Calculated properties

Q: What does HSE06 + SOC give for conduction electrons in wurtzite AlN?
A: The Seebeck coefficient S at T = 900 K and doping concentration 1e+18 cm⁻³ is -486 μV/K, the Seebeck coefficient S at T = 900 K and doping concentration 1e+19 cm⁻³ is -291 μV/K and the Seebeck coefficient S at T = 900 K and doping concentration 1e+20 cm⁻³ is -123 μV/K.